First-principles data

1. SrCsClI2 (No. 123): MACE-MPA-0 (machine-learned potential) (remark: without LO-TO splitting) maximum zone-center phonon frequency (no LO-TO splitting) 214 1/cm
2. cubic perovskite rubidium trifluorozincate, ε_biax = +2% in the (110) plane: DFT-PBE (remark: without LO-TO splitting) maximum zone-center phonon frequency (no LO-TO splitting) 339 1/cm
3. AlGa2As2Sb (No. 44), uniaxial strain ε = -0.75% along [100]: PET-OMAD-S (machine-learned potential) (remark: without LO-TO splitting) maximum zone-center phonon frequency (no LO-TO splitting) 351 1/cm
4. Nb3Ag (Pm-3m): DFT (r2SCAN) (remark: without LO-TO splitting) maximum zone-center phonon frequency (no LO-TO splitting) 220 1/cm
5. TiZr2Sn3O9 (No. 38): DFT-PBEsol (remark: without LO-TO splitting) maximum zone-center phonon frequency (no LO-TO splitting) 752 1/cm
6. ZrSiC2 (P3m1), +2% uniaxial strain along [1-100]: DFT-PBE (remark: without LO-TO splitting) maximum zone-center phonon frequency (no LO-TO splitting) 824 1/cm
7. Al4Sr (No. 139), ε_biax = -0.8% in the (100) plane: PET-MAD-S 1.6 (machine-learned potential) (remark: without LO-TO splitting) maximum zone-center phonon frequency (no LO-TO splitting) 366 1/cm
8. TiW (Cmmm), -1% biaxial strain in the (001) plane: EAM (force field) (remark: without LO-TO splitting) maximum zone-center phonon frequency (no LO-TO splitting) 286 1/cm